According to hybrid DFT (HSE06), an O vacancy near the interface of amorphous SiO2 on amorphous InGaZnO4 (model 2) (5.5 Å into the amorphous InGaZnO4 from interface 2, at a site bonded to 3 Ga + 1 In, Fermi level at the VBM of amorphous InGaZnO4, against O2 molecules) (remark: one site in one model; not converged with the cell's size; a lower structure may be missing; not checked against measurements) has an E_form(q = +2) of -2.61 eV. At the PBE0-D3(BJ) level, the gas-phase reaction ZnH(OiPr) → ZnH + OiPr shows a d_reactant(Zn-O), leaving ligand of 1.765 Å, an overall Wiberg-Mayer bond order between the leaving ligand and the rest of the complex of 0.38, a reciprocal of the compliance constant of the bond that breaks of 340 N/m, a QTAIM charge of the leaving ligand in the reactant of -0.63 e and an electronic dissociation energy to unrelaxed fragments of 374 kJ/mol. At the DFT (r2SCAN) level, an In atom (bonded to 5 O; 3.89 Å from the defect) at an O vacancy (charge 0; the missing O was bonded to 2 In, 1 Ga and 1 Zn; nearest metals Ga at 1.6 Å, In at 1.9 Å, Zn at 2.0 Å, In at 2.3 Å and In at 3.6 Å) in InGaZnO4 (amorphous, quench rate = 270 K/ps) (remark: not checked against measurements; a learned potential made the glass; with the core hole its sign may differ) shows an initial-state chemical shift of the In 1s binding energy from its mean in the defect-free film of -0.13 eV and a defect-induced initial-state shift in the In 1s binding energy of the same atom of -0.07 eV. At the RPBE level, F-doped Ir Σ5 (310)[001] symmetric tilt grain boundary (fcc) (one solute atom per 0.94 nm²) (remark: only its sign in r2SCAN was checked against measurements; a lower, rearranged form isn't counted) shows a ΔW_sep per solute atom (Rice-Wang), solute at the most stable site of either fracture surface, negative for embrittlement of -3.37 eV. According to PBEsol ΔSCF on r2SCAN+rVV10 geometries, a C atom (in CH3Zn; bonded to 3 H and Zn) of reacted ZnMe2 (split into CH3Zn (on Rh) and CH3 (on Rh)) on bare Rh(111) slab (coverage 1.01 per nm²) (remark: its lab check passed, but had no case like this; other products may be lower; a charge-transfer final state, so the main line may lie higher) has a C 1s binding energy (referenced to the Fermi level, calibrated to one measured line) of 282.89 eV. According to DFT (r2SCAN), C (space group Fd-3m) (in tension along [111], other stresses relaxed) has a deformation energy ΔE at 13.8% strain in tension of 277.6 meV/atom and a deformation energy ΔE at 15% strain in tension of 312.7 meV/atom. At the DD-PBE0 on HSE06 geometries level, a Zn vacancy adjacent to Al incorporated on the Zn sublattice (V_Zn–Al_Zn) in OZn (charge 0, spin 1/2, about C1 symmetry) shows a net spin magnetization summed over all Al sites of 0.00 electrons, a net spin magnetization summed over all O sites of 0.98 electrons and a net spin magnetization summed over all Zn sites of 0.02 electrons. At the rev-vdW-DF2 on r2SCAN+rVV10 geometries level, the reaction Si-H + HF → Si-F + H2 of one molecule with one Si-H bond in a-Si:H with 10 at.% H (H12Si108 model) (lowest found in a search over such bonds) (remark: barely checked against measurements; a learned potential made the glass; some cells of the glass have a lower form; probably about 0.2 eV too low, to judge by coupled cluster on molecules) shows an energy of the activated complex relative to the free gas and the bare glass of 0.94 eV.